Calculated properties

Pt (Fm-3m, no. 225), kink in the {100}-microfaceted close-packed step (A step) on the (111) surface, using the kinked (659) surface without reconstruction, kink separation 9.7 Å, terraces of width 9.1 Å by LDA on rescaled PBEsol geometries (remark: the same calculation in r2SCAN+rVV10 missed its lab check) => kink formation energy 198 meV, mean distance between thermal kinks (estimated at 25 °C for independent kinks) 300 nm, mean distance between thermal kinks (estimated at 200 °C for independent kinks) 18 nm, mean distance between thermal kinks (estimated at 400 °C for independent kinks) 4.5 nm